hexagonal Co7AuIn4 in P-6m2; GGA-PBEsol; mean atomic volume 14.5 Å3/atom